Simulation summary

Crystal	System	Theory	Alloy formation energy referenced to the corresponding Bi<sub>2</sub>Se<sub>2</sub>Te and Sb<sub>2</sub>Se<sub>2</sub>Te sheets [meV/atom]
BiSbSe<sub>2</sub>Te	sheet	PET-MAD-S 1.6 (machine-learned potential)	-0.877